Calculated properties

| Compound | Symmetry | Theory | Heat of formation per weight by the RPA [kJ/g] |
|---|---|---|---|
| Li2Sc3AsS4 | R-3m | derived from the RPA on formation and cohesion (on r²SCAN's orbitals) | 5.127 |